Relaxed structures from a DFT study of GaEt3 adsorbed on bare rutile TiO2(110)

They can include metastable forms and reference structures, such as a clean host or a free molecule. Learned potentials proposed many of the starting structures, and made any amorphous part.

A slab (C6GaH27O78Ti36), relaxed in r2SCAN+rVV10 with the first 54 atoms held:
148
Lattice="10.9719 0 0 3.3121 10.4601 0 0 0 31" pbc="T T F"
H 0.693 0.504 5
H 3.074 2.247 5
H 5.455 3.991 5
H 7.835 5.734 5
H 10.216 7.477 5
H 12.597 9.221 5
H 6.201 1.511 5.433
O 2.484 1.582 5.391
O 4.865 3.325 5.391
H 8.581 3.255 5.433
H 10.962 4.998 5.433
O 7.245 5.068 5.391
H 2.371 6.741 5.433
O 9.626 6.812 5.391
H 4.751 8.485 5.433
O 12.007 8.555 5.391
H 7.132 10.228 5.433
O 3.415 10.299 5.391
O 6.676 0.872 6.001
O 9.057 2.615 6.001
O 11.438 4.358 6.001
O 2.846 6.102 6.001
O 5.227 7.845 6.001
O 7.608 9.588 6.001
Ti 0 0 7.27
Ti 5.486 0 7.27
O 9.032 0.152 7.27
O 4.321 1.591 7.27
Ti 2.381 1.743 7.27
Ti 7.867 1.743 7.27
O 11.413 1.895 7.27
O 6.701 3.335 7.27
Ti 4.761 3.487 7.27
Ti 10.247 3.487 7.27
O 2.821 3.639 7.27
O 9.082 5.078 7.27
Ti 1.656 5.23 7.27
Ti 7.142 5.23 7.27
O 5.202 5.382 7.27
O 11.463 6.821 7.27
Ti 4.037 6.973 7.27
Ti 9.523 6.973 7.27
O 7.583 7.125 7.27
O 2.871 8.565 7.27
Ti 6.417 8.717 7.27
Ti 11.903 8.717 7.27
O 9.963 8.869 7.27
O 5.252 10.308 7.27
O 6.676 0.872 8.538
O 9.057 2.615 8.538
O 11.438 4.358 8.538
O 2.846 6.102 8.538
O 5.227 7.845 8.538
O 7.608 9.588 8.538
O 2.404 1.724 9.304
O 4.787 3.47 9.304
O 7.169 5.216 9.306
O 9.548 6.961 9.31
O 11.927 8.704 9.313
O 3.33 10.439 9.308
Ti 1.216 0.829 10.47
O 11.026 2.437 10.538
Ti 3.604 2.579 10.461
O 2.434 4.174 10.53
Ti 5.992 4.328 10.463
O 4.818 5.921 10.532
Ti 8.382 6.074 10.473
O 7.195 7.666 10.541
Ti 10.759 7.817 10.489
O 9.574 9.411 10.55
Ti 13.127 9.55 10.494
O 8.642 0.693 10.553
O 4.739 1.024 10.562
O 7.123 2.772 10.56
O 9.505 4.517 10.562
O 11.885 6.256 10.567
O 3.294 7.999 10.575
O 5.674 9.741 10.566
Ti 6.703 0.842 10.68
Ti 9.086 2.583 10.671
Ti 11.47 4.326 10.66
Ti 2.879 6.067 10.679
Ti 5.261 7.812 10.666
Ti 7.639 9.556 10.681
O 0.026 0.01 11.842
O 2.401 1.743 11.84
O 4.776 3.479 11.844
O 7.147 5.227 11.844
O 11.909 8.708 11.847
O 9.524 6.973 11.856
O 6.683 0.86 12.527
O 9.083 2.601 12.517
O 11.48 4.33 12.515
O 2.896 6.035 12.518
O 5.267 7.796 12.523
O 7.633 9.554 12.533
Ti 2.407 1.719 13.634
Ti 4.784 3.466 13.639
Ti 7.168 5.213 13.638
Ti 9.543 6.969 13.667
Ti 11.953 8.676 13.673
Ti 3.322 10.454 13.66
O 2.886 8.573 13.813
O 9.084 0.109 13.869
O 9.065 5.077 13.91
O 11.458 6.823 13.882
O 5.267 10.335 13.93
O 4.319 1.613 13.961
Ti 7.882 1.721 13.994
O 11.478 1.848 13.953
O 6.693 3.357 13.961
Ti 10.253 3.456 13.983
O 2.881 3.59 13.988
Ti 1.659 5.18 13.97
O 5.239 5.322 13.982
Ti 4.087 6.957 13.965
O 7.626 7.057 13.991
Ti 6.45 8.708 14.006
O 10.015 8.807 13.958
Ti 8.828 10.437 14.012
O 11.456 4.338 15.046
O 6.718 0.837 15.074
O 9.085 2.581 15.063
O 2.784 6.189 15.086
O 5.214 7.846 15.059
O 7.63 9.569 15.078
H 11.883 9.271 15.824
H 3.667 9.658 15.836
H 9.983 6.154 15.87
H 10.202 0.563 16.23
C 13.824 10.004 16.494
C 12.667 9.014 16.561
H 4.664 5.159 16.696
H 10.039 7.742 16.694
C 10.088 6.658 16.84
Ga 13.089 7.059 16.907
H 9.2 6.37 17.411
H 11.453 5.111 17.485
C 11.393 6.201 17.494
H 12.097 9.211 17.48
H 3.35 10.08 17.464
H 4.536 7.477 17.64
C 4.359 5.324 17.733
C 3.787 6.73 17.917
H 3.627 4.55 17.979
H 5.239 5.148 18.36
H 11.368 6.492 18.553
H 3.555 6.902 18.975

A slab (C6GaH27O78Ti36), relaxed in r2SCAN+rVV10 with the first 54 atoms held:
148
Lattice="10.9719 0 0 3.3121 10.4601 0 0 0 31" pbc="T T F"
H 0.693 0.504 5
H 3.074 2.247 5
H 5.455 3.991 5
H 7.835 5.734 5
H 10.216 7.477 5
H 12.597 9.221 5
H 6.201 1.511 5.433
O 2.484 1.582 5.391
O 4.865 3.325 5.391
H 8.581 3.255 5.433
H 10.962 4.998 5.433
O 7.245 5.068 5.391
H 2.371 6.741 5.433
O 9.626 6.812 5.391
H 4.751 8.485 5.433
O 12.007 8.555 5.391
H 7.132 10.228 5.433
O 3.415 10.299 5.391
O 6.676 0.872 6.001
O 9.057 2.615 6.001
O 11.438 4.358 6.001
O 2.846 6.102 6.001
O 5.227 7.845 6.001
O 7.608 9.588 6.001
Ti 0 0 7.27
Ti 5.486 0 7.27
O 9.032 0.152 7.27
O 4.321 1.591 7.27
Ti 2.381 1.743 7.27
Ti 7.867 1.743 7.27
O 11.413 1.895 7.27
O 6.701 3.335 7.27
Ti 4.761 3.487 7.27
Ti 10.247 3.487 7.27
O 2.821 3.639 7.27
O 9.082 5.078 7.27
Ti 1.656 5.23 7.27
Ti 7.142 5.23 7.27
O 5.202 5.382 7.27
O 11.463 6.821 7.27
Ti 4.037 6.973 7.27
Ti 9.523 6.973 7.27
O 7.583 7.125 7.27
O 2.871 8.565 7.27
Ti 6.417 8.717 7.27
Ti 11.903 8.717 7.27
O 9.963 8.869 7.27
O 5.252 10.308 7.27
O 6.676 0.872 8.538
O 9.057 2.615 8.538
O 11.438 4.358 8.538
O 2.846 6.102 8.538
O 5.227 7.845 8.538
O 7.608 9.588 8.538
O 2.392 1.732 9.309
O 4.775 3.48 9.304
O 7.158 5.226 9.304
O 9.543 6.969 9.307
O 11.924 8.711 9.31
O 3.332 10.452 9.312
Ti 1.218 0.842 10.493
O 4.741 1.032 10.549
Ti 3.593 2.578 10.47
O 7.115 2.776 10.541
Ti 5.98 4.328 10.461
O 9.499 4.522 10.543
Ti 8.368 6.077 10.463
Ti 10.756 7.825 10.473
Ti 13.133 9.568 10.487
O 8.641 0.698 10.556
O 11.021 2.441 10.565
O 2.428 4.185 10.556
O 4.808 5.925 10.553
O 11.881 6.261 10.552
O 7.193 7.67 10.55
O 3.291 8.002 10.561
O 9.576 9.414 10.553
O 5.67 9.746 10.564
Ti 6.701 0.847 10.66
Ti 9.077 2.598 10.68
Ti 11.463 4.337 10.667
Ti 2.871 6.08 10.682
Ti 5.251 7.819 10.681
Ti 7.631 9.563 10.672
O 2.414 1.742 11.843
O 4.783 3.484 11.841
O 7.156 5.223 11.845
O 9.538 6.957 11.844
O 3.322 10.445 11.847
O 11.92 8.695 11.856
O 6.691 0.881 12.515
O 9.037 2.643 12.518
O 11.431 4.372 12.522
O 2.85 6.096 12.534
O 5.246 7.817 12.528
O 7.63 9.579 12.518
Ti 4.768 3.489 13.635
Ti 7.15 5.229 13.64
Ti 9.535 6.974 13.639
Ti 10.97 0.029 13.671
Ti 2.398 1.726 13.661
Ti 11.926 8.708 13.667
O 11.447 1.875 13.818
O 9.056 0.115 13.888
O 4.318 1.636 13.947
O 2.874 3.613 13.937
O 9.98 8.821 13.917
O 5.249 10.339 13.867
Ti 7.842 1.729 13.97
O 6.696 3.374 13.981
Ti 10.269 3.509 13.965
O 9.059 5.099 13.977
Ti 1.679 5.233 14.005
O 5.245 5.342 13.968
O 11.433 6.851 13.985
Ti 4.046 6.978 14.012
O 7.625 7.079 13.968
O 2.851 8.6 13.952
Ti 6.423 8.707 13.996
Ti 8.792 10.444 13.984
O 6.683 0.866 15.047
O 9.142 2.5 15.085
O 11.455 4.316 15.059
O 2.855 6.1 15.079
O 5.228 7.865 15.074
O 7.605 9.597 15.064
H 1.739 2.307 15.84
H 3.852 10.257 15.83
H 11.285 9.365 15.871
H 2.705 0.822 16.225
C 1.829 1.425 16.496
C 0.537 0.62 16.571
H 8.631 4.562 16.697
H 12.823 8.946 16.686
C 11.803 9.315 16.838
Ga 9.767 1.603 16.913
H 11.269 8.55 17.411
H 0.559 0.015 17.489
C 8.443 0.235 17.494
H 7.421 0.617 17.488
H 2.059 1.874 17.465
H 10.84 3.818 17.624
C 8.72 4.233 17.737
C 9.92 3.302 17.914
H 7.779 3.739 17.997
H 8.795 5.133 18.355
H 8.715 0.123 18.553
H 10.033 3.039 18.973

A slab (C6GaH27O78Ti36), relaxed in r2SCAN+rVV10 with the first 54 atoms held:
148
Lattice="10.9719 0 0 3.3121 10.4601 0 0 0 31" pbc="T T F"
H 0.693 0.504 5
H 3.074 2.247 5
H 5.455 3.991 5
H 7.835 5.734 5
H 10.216 7.477 5
H 12.597 9.221 5
H 6.201 1.511 5.433
O 2.484 1.582 5.391
O 4.865 3.325 5.391
H 8.581 3.255 5.433
H 10.962 4.998 5.433
O 7.245 5.068 5.391
H 2.371 6.741 5.433
O 9.626 6.812 5.391
H 4.751 8.485 5.433
O 12.007 8.555 5.391
H 7.132 10.228 5.433
O 3.415 10.299 5.391
O 6.676 0.872 6.001
O 9.057 2.615 6.001
O 11.438 4.358 6.001
O 2.846 6.102 6.001
O 5.227 7.845 6.001
O 7.608 9.588 6.001
Ti 0 0 7.27
Ti 5.486 0 7.27
O 9.032 0.152 7.27
O 4.321 1.591 7.27
Ti 2.381 1.743 7.27
Ti 7.867 1.743 7.27
O 11.413 1.895 7.27
O 6.701 3.335 7.27
Ti 4.761 3.487 7.27
Ti 10.247 3.487 7.27
O 2.821 3.639 7.27
O 9.082 5.078 7.27
Ti 1.656 5.23 7.27
Ti 7.142 5.23 7.27
O 5.202 5.382 7.27
O 11.463 6.821 7.27
Ti 4.037 6.973 7.27
Ti 9.523 6.973 7.27
O 7.583 7.125 7.27
O 2.871 8.565 7.27
Ti 6.417 8.717 7.27
Ti 11.903 8.717 7.27
O 9.963 8.869 7.27
O 5.252 10.308 7.27
O 6.676 0.872 8.538
O 9.057 2.615 8.538
O 11.438 4.358 8.538
O 2.846 6.102 8.538
O 5.227 7.845 8.538
O 7.608 9.588 8.538
O 2.397 1.726 9.306
O 4.787 3.478 9.307
O 7.16 5.219 9.313
O 9.537 6.957 9.305
O 11.93 8.708 9.306
O 3.334 10.446 9.313
O 8.644 0.692 10.548
Ti 1.223 0.834 10.483
O 11.026 2.436 10.548
Ti 3.609 2.58 10.455
O 2.433 4.18 10.543
Ti 5.995 4.325 10.484
Ti 8.366 6.063 10.482
Ti 10.752 7.809 10.453
O 9.574 9.411 10.544
Ti 13.136 9.559 10.483
O 4.741 1.028 10.556
O 7.12 2.774 10.56
O 9.501 4.517 10.56
O 4.812 5.925 10.555
O 11.882 6.259 10.555
O 7.193 7.668 10.554
O 3.292 8.001 10.567
O 5.673 9.745 10.566
Ti 6.705 0.838 10.665
Ti 9.087 2.585 10.68
Ti 11.47 4.328 10.667
Ti 2.879 6.072 10.679
Ti 5.257 7.815 10.69
Ti 7.637 9.557 10.682
O 2.405 1.735 11.841
O 4.768 3.478 11.841
O 9.538 6.977 11.838
O 11.913 8.703 11.838
O 7.154 5.228 11.861
O 3.331 10.449 11.861
O 6.699 0.856 12.516
O 9.077 2.597 12.518
O 11.461 4.34 12.515
O 2.864 6.08 12.527
O 5.251 7.829 12.536
O 7.63 9.572 12.531
Ti 2.401 1.731 13.636
Ti 4.778 3.473 13.637
Ti 9.541 6.963 13.633
Ti 11.918 8.704 13.633
Ti 7.158 5.216 13.679
Ti 3.325 10.447 13.68
O 9.065 0.101 13.924
O 11.467 1.861 13.923
O 6.691 3.348 13.918
O 9.09 5.104 13.91
O 2.854 8.585 13.942
O 4.314 1.618 13.955
Ti 7.866 1.718 13.968
Ti 10.289 3.491 13.974
O 2.868 3.585 13.965
Ti 1.689 5.228 14
O 5.243 5.324 13.958
O 11.451 6.848 13.952
Ti 4.058 6.963 14.014
O 7.636 7.073 13.975
Ti 6.433 8.703 14.022
O 10.011 8.818 13.962
O 5.243 10.34 13.967
Ti 8.805 10.438 14.001
O 6.7 0.862 15.048
O 11.449 4.352 15.049
O 9.082 2.603 15.079
O 2.864 6.093 15.076
O 5.24 7.833 15.083
O 7.627 9.578 15.079
H 10.842 0.595 15.906
H 7.719 4.89 15.913
H 13.893 9.415 16.578
H 8.364 0.038 16.722
H 6.398 2.735 16.667
H 6.133 5.227 16.67
C 10.536 0.025 16.803
C 7.12 4.782 16.836
H 1.124 2.756 17
Ga 8.899 2.478 17.248
C 9.169 0.498 17.302
C 7.086 3.32 17.284
H 10.329 4.589 17.282
H 0.36 0.234 17.519
H 7.644 5.418 17.554
C 10.336 3.683 17.896
C 11.754 3.118 17.974
H 9.029 0.15 18.331
H 6.688 3.272 18.303
H 1.51 3.865 18.306
H 0.839 2.277 18.67
H 10.015 4.008 18.895

A slab (C6GaH27O78Ti36), relaxed in r2SCAN+rVV10 with the first 54 atoms held:
148
Lattice="10.9719 0 0 3.3121 10.4601 0 0 0 31" pbc="T T F"
H 0.693 0.504 5
H 3.074 2.247 5
H 5.455 3.991 5
H 7.835 5.734 5
H 10.216 7.477 5
H 12.597 9.221 5
H 6.201 1.511 5.433
O 2.484 1.582 5.391
O 4.865 3.325 5.391
H 8.581 3.255 5.433
H 10.962 4.998 5.433
O 7.245 5.068 5.391
H 2.371 6.741 5.433
O 9.626 6.812 5.391
H 4.751 8.485 5.433
O 12.007 8.555 5.391
H 7.132 10.228 5.433
O 3.415 10.299 5.391
O 6.676 0.872 6.001
O 9.057 2.615 6.001
O 11.438 4.358 6.001
O 2.846 6.102 6.001
O 5.227 7.845 6.001
O 7.608 9.588 6.001
Ti 0 0 7.27
Ti 5.486 0 7.27
O 9.032 0.152 7.27
O 4.321 1.591 7.27
Ti 2.381 1.743 7.27
Ti 7.867 1.743 7.27
O 11.413 1.895 7.27
O 6.701 3.335 7.27
Ti 4.761 3.487 7.27
Ti 10.247 3.487 7.27
O 2.821 3.639 7.27
O 9.082 5.078 7.27
Ti 1.656 5.23 7.27
Ti 7.142 5.23 7.27
O 5.202 5.382 7.27
O 11.463 6.821 7.27
Ti 4.037 6.973 7.27
Ti 9.523 6.973 7.27
O 7.583 7.125 7.27
O 2.871 8.565 7.27
Ti 6.417 8.717 7.27
Ti 11.903 8.717 7.27
O 9.963 8.869 7.27
O 5.252 10.308 7.27
O 6.676 0.872 8.538
O 9.057 2.615 8.538
O 11.438 4.358 8.538
O 2.846 6.102 8.538
O 5.227 7.845 8.538
O 7.608 9.588 8.538
O 2.397 1.728 9.304
O 4.782 3.475 9.304
O 7.161 5.218 9.304
O 9.548 6.965 9.305
O 11.929 8.709 9.313
O 3.327 10.444 9.313
Ti 1.216 0.828 10.474
Ti 3.602 2.576 10.458
O 2.432 4.179 10.545
Ti 5.99 4.324 10.465
O 4.814 5.922 10.545
Ti 8.377 6.073 10.457
O 7.195 7.667 10.545
Ti 10.764 7.82 10.475
Ti 13.132 9.554 10.502
O 8.642 0.695 10.56
O 4.739 1.029 10.557
O 11.022 2.437 10.553
O 7.12 2.774 10.556
O 9.502 4.517 10.556
O 11.884 6.259 10.564
O 3.292 8.001 10.571
O 9.575 9.412 10.553
O 5.672 9.744 10.564
Ti 6.705 0.843 10.68
Ti 9.086 2.587 10.68
Ti 11.468 4.329 10.68
Ti 2.878 6.069 10.679
Ti 5.259 7.813 10.679
Ti 7.638 9.558 10.68
O 2.404 1.743 11.835
O 4.777 3.48 11.843
O 7.156 5.223 11.843
O 9.529 6.961 11.836
O 11.912 8.705 11.854
O 3.334 10.459 11.853
O 6.685 0.87 12.527
O 9.066 2.614 12.527
O 11.458 4.342 12.527
O 2.878 6.068 12.526
O 5.26 7.812 12.526
O 7.628 9.571 12.527
Ti 2.399 1.732 13.63
Ti 4.778 3.475 13.636
Ti 7.16 5.22 13.635
Ti 9.54 6.962 13.63
Ti 11.917 8.702 13.679
Ti 3.333 10.453 13.676
O 9.075 0.107 13.915
O 11.473 1.863 13.921
O 11.439 6.828 13.913
O 2.867 8.584 13.903
O 9.988 8.81 13.922
O 5.264 10.341 13.911
O 4.318 1.624 13.965
Ti 7.88 1.739 13.995
O 6.69 3.362 13.972
Ti 10.265 3.481 14.004
O 2.876 3.592 13.973
O 9.064 5.099 13.965
Ti 1.675 5.213 14.004
O 5.25 5.329 13.98
Ti 4.06 6.955 13.994
O 7.622 7.068 13.973
Ti 6.44 8.703 14.004
Ti 8.812 10.45 14.004
O 6.714 0.837 15.075
O 9.09 2.578 15.075
O 11.455 4.348 15.077
O 2.847 6.118 15.074
O 5.223 7.859 15.075
O 7.624 9.578 15.077
H 10.431 0.72 15.942
H 12.504 7.998 15.905
H 11.422 9.459 15.92
H 3.819 9.697 15.899
H 1.883 1.366 16.3
H 10.069 7.34 16.343
C 0.134 0.069 16.518
C 11.833 8.626 16.51
C 1.295 0.868 17.086
C 10.715 7.79 17.11
H 1.992 0.232 17.633
H 11.106 6.964 17.705
H 10.061 8.391 17.744
Ga 13.125 9.574 17.678
H 0.953 1.658 17.755
C 13.073 9.539 19.635
H 13.25 8.498 19.932
H 12.038 9.745 19.931
H 10.548 1.062 20.083
H 4.109 10.261 20.085
C 10.732 0.019 20.347
H 13.959 10.4 21.434

A slab (C6GaH27O78Ti36), relaxed in r2SCAN+rVV10 with the first 54 atoms held:
148
Lattice="10.9719 0 0 3.3121 10.4601 0 0 0 31" pbc="T T F"
H 0.693 0.504 5
H 3.074 2.247 5
H 5.455 3.991 5
H 7.835 5.734 5
H 10.216 7.477 5
H 12.597 9.221 5
H 6.201 1.511 5.433
O 2.484 1.582 5.391
O 4.865 3.325 5.391
H 8.581 3.255 5.433
H 10.962 4.998 5.433
O 7.245 5.068 5.391
H 2.371 6.741 5.433
O 9.626 6.812 5.391
H 4.751 8.485 5.433
O 12.007 8.555 5.391
H 7.132 10.228 5.433
O 3.415 10.299 5.391
O 6.676 0.872 6.001
O 9.057 2.615 6.001
O 11.438 4.358 6.001
O 2.846 6.102 6.001
O 5.227 7.845 6.001
O 7.608 9.588 6.001
Ti 0 0 7.27
Ti 5.486 0 7.27
O 9.032 0.152 7.27
O 4.321 1.591 7.27
Ti 2.381 1.743 7.27
Ti 7.867 1.743 7.27
O 11.413 1.895 7.27
O 6.701 3.335 7.27
Ti 4.761 3.487 7.27
Ti 10.247 3.487 7.27
O 2.821 3.639 7.27
O 9.082 5.078 7.27
Ti 1.656 5.23 7.27
Ti 7.142 5.23 7.27
O 5.202 5.382 7.27
O 11.463 6.821 7.27
Ti 4.037 6.973 7.27
Ti 9.523 6.973 7.27
O 7.583 7.125 7.27
O 2.871 8.565 7.27
Ti 6.417 8.717 7.27
Ti 11.903 8.717 7.27
O 9.963 8.869 7.27
O 5.252 10.308 7.27
O 6.676 0.872 8.538
O 9.057 2.615 8.538
O 11.438 4.358 8.538
O 2.846 6.102 8.538
O 5.227 7.845 8.538
O 7.608 9.588 8.538
O 2.396 1.733 9.31
O 4.781 3.478 9.31
O 7.164 5.218 9.312
O 9.542 6.958 9.311
O 11.924 8.705 9.312
O 3.33 10.45 9.312
Ti 1.206 0.864 10.475
Ti 3.583 2.618 10.462
Ti 5.976 4.345 10.472
Ti 8.348 6.095 10.479
Ti 5.223 7.827 10.526
Ti 10.736 7.829 10.466
Ti 7.632 9.588 10.523
Ti 13.103 9.589 10.473
O 8.631 0.7 10.567
O 4.737 1.021 10.56
O 11.012 2.443 10.561
Ti 9.073 2.611 10.569
O 7.121 2.762 10.574
O 2.431 4.195 10.576
O 9.503 4.506 10.57
O 4.814 5.935 10.552
O 11.893 6.255 10.584
O 7.19 7.676 10.561
O 3.298 8.002 10.556
O 9.564 9.412 10.552
O 5.678 9.744 10.568
Ti 6.686 0.86 10.7
Ti 11.451 4.35 10.678
Ti 2.86 6.095 10.69
O 2.39 1.756 11.85
O 4.776 3.474 11.855
O 7.16 5.208 11.858
O 9.556 6.957 11.852
O 11.919 8.709 11.864
O 3.315 10.456 11.858
O 5.2 7.823 12.524
O 7.66 9.606 12.55
O 6.661 0.836 12.593
O 9.066 2.604 12.555
O 11.452 4.347 12.58
O 2.888 6.12 12.594
Ti 2.386 1.752 13.634
Ti 4.782 3.469 13.64
Ti 9.54 6.959 13.639
Ti 6.364 8.682 13.638
Ti 3.328 10.45 13.647
Ti 7.156 5.227 13.651
Ti 11.914 8.715 13.65
O 7.612 7.106 13.849
Ti 7.969 1.8 13.86
O 5.259 10.321 13.866
O 9.062 0.112 13.968
O 4.298 1.606 14.002
O 11.459 1.842 14.013
O 6.685 3.35 13.972
Ti 10.282 3.496 14.038
O 2.867 3.602 13.985
O 9.066 5.119 14.013
Ti 1.661 5.22 14.025
O 5.237 5.338 13.977
O 11.459 6.854 13.993
O 2.868 8.6 14.022
O 9.992 8.825 14.001
Ti 8.722 10.387 13.971
Ti 4.019 6.938 14.052
O 9.045 2.591 15.081
O 11.457 4.354 15.12
O 2.876 6.098 15.134
O 5.365 7.878 15.091
O 7.567 9.546 15.12
O 6.671 0.867 15.152
H 6.608 5.55 15.981
H 8.717 7.172 16.333
H 1.559 0.835 16.391
H 3.794 9.892 16.408
Ga 6.594 8.51 16.519
C 6.648 0.99 16.571
H 7.04 1.978 16.83
H 8.029 4.869 16.81
H 5.605 0.933 16.903
C 7.261 5.646 16.859
H 10.402 9.372 16.942
H 11.829 10.431 16.874
C 1.135 0.058 17.029
C 7.844 7.052 16.988
C 10.792 10.357 17.209
H 6.603 5.412 17.7
C 5.537 9.678 17.692
H 0.5 0.563 17.762
H 8.222 7.205 18.003
H 6.227 10.322 18.247
H 10.774 10.453 18.296
H 5.091 9.01 18.437

A slab (C6GaH27O78Ti36), relaxed in r2SCAN+rVV10 with the first 54 atoms held:
148
Lattice="10.9719 0 0 3.3121 10.4601 0 0 0 31" pbc="T T F"
H 0.693 0.504 5
H 3.074 2.247 5
H 5.455 3.991 5
H 7.835 5.734 5
H 10.216 7.477 5
H 12.597 9.221 5
H 6.201 1.511 5.433
O 2.484 1.582 5.391
O 4.865 3.325 5.391
H 8.581 3.255 5.433
H 10.962 4.998 5.433
O 7.245 5.068 5.391
H 2.371 6.741 5.433
O 9.626 6.812 5.391
H 4.751 8.485 5.433
O 12.007 8.555 5.391
H 7.132 10.228 5.433
O 3.415 10.299 5.391
O 6.676 0.872 6.001
O 9.057 2.615 6.001
O 11.438 4.358 6.001
O 2.846 6.102 6.001
O 5.227 7.845 6.001
O 7.608 9.588 6.001
Ti 0 0 7.27
Ti 5.486 0 7.27
O 9.032 0.152 7.27
O 4.321 1.591 7.27
Ti 2.381 1.743 7.27
Ti 7.867 1.743 7.27
O 11.413 1.895 7.27
O 6.701 3.335 7.27
Ti 4.761 3.487 7.27
Ti 10.247 3.487 7.27
O 2.821 3.639 7.27
O 9.082 5.078 7.27
Ti 1.656 5.23 7.27
Ti 7.142 5.23 7.27
O 5.202 5.382 7.27
O 11.463 6.821 7.27
Ti 4.037 6.973 7.27
Ti 9.523 6.973 7.27
O 7.583 7.125 7.27
O 2.871 8.565 7.27
Ti 6.417 8.717 7.27
Ti 11.903 8.717 7.27
O 9.963 8.869 7.27
O 5.252 10.308 7.27
O 6.676 0.872 8.538
O 9.057 2.615 8.538
O 11.438 4.358 8.538
O 2.846 6.102 8.538
O 5.227 7.845 8.538
O 7.608 9.588 8.538
O 2.399 1.731 9.312
O 4.782 3.472 9.312
O 7.166 5.215 9.312
O 9.542 6.957 9.312
O 11.925 8.705 9.311
O 3.33 10.45 9.313
Ti 1.207 0.863 10.477
Ti 3.583 2.615 10.469
Ti 5.976 4.341 10.467
O 4.815 5.932 10.547
Ti 8.349 6.095 10.478
Ti 5.228 7.827 10.523
Ti 10.736 7.829 10.468
O 9.564 9.411 10.547
Ti 7.635 9.591 10.525
Ti 13.105 9.589 10.47
O 8.631 0.698 10.576
O 4.739 1.021 10.557
O 11.021 2.448 10.561
O 7.122 2.76 10.586
O 2.429 4.189 10.563
Ti 11.445 4.347 10.57
O 9.51 4.51 10.572
O 11.892 6.255 10.576
O 7.186 7.671 10.559
O 3.299 8.001 10.565
O 5.671 9.737 10.568
Ti 6.689 0.862 10.688
Ti 9.07 2.604 10.68
Ti 2.865 6.092 10.699
O 0.001 0.004 11.861
O 2.396 1.746 11.855
O 4.776 3.48 11.863
O 7.159 5.206 11.857
O 9.548 6.959 11.859
O 11.917 8.709 11.855
O 5.211 7.802 12.547
O 7.652 9.604 12.519
O 6.662 0.841 12.591
O 9.076 2.601 12.581
O 11.455 4.351 12.555
O 2.903 6.096 12.588
Ti 2.399 1.73 13.641
Ti 4.77 3.486 13.65
Ti 7.164 5.209 13.643
Ti 9.538 6.963 13.649
Ti 6.488 8.746 13.637
Ti 11.92 8.701 13.64
Ti 0.008 0 13.651
Ti 12.559 5.152 13.859
O 7.606 7.093 13.878
O 5.258 10.316 13.875
Ti 5.535 0.016 14.048
O 9.069 0.098 13.994
O 4.3 1.615 14.017
Ti 7.888 1.739 14.027
O 11.466 1.839 14.025
O 6.684 3.354 13.991
Ti 10.243 3.461 14.04
O 2.863 3.607 13.969
O 9.06 5.111 14.02
O 5.245 5.348 14.011
O 11.465 6.846 13.975
Ti 4.142 7.025 13.972
O 2.87 8.579 13.986
O 10.002 8.822 13.987
O 6.682 0.849 15.132
O 9.067 2.598 15.122
O 11.474 4.367 15.078
O 5.283 7.898 15.107
O 7.546 9.494 15.078
O 2.852 6.117 15.167
H 9.252 7.669 16.096
H 3.616 9.767 16.114
C 2.451 6.54 16.47
H 13.317 7.632 16.465
Ga 6.441 8.717 16.529
H 2.491 0.656 16.639
H 7.076 6.31 16.644
H 12.443 6.102 16.678
C 8.963 7.288 17.082
C 3.915 10.149 17.097
H 9.47 6.332 17.243
C 7.446 7.168 17.218
C 5.434 10.262 17.219
H 11.068 0.644 17.257
H 4.451 6.523 17.278
H 3.552 5.016 17.519
C 3.468 6.104 17.503
H 9.375 8.009 17.793
H 3.508 9.434 17.817
H 2.402 0.002 18.257
H 7.175 6.972 18.259
H 3.164 6.442 18.496
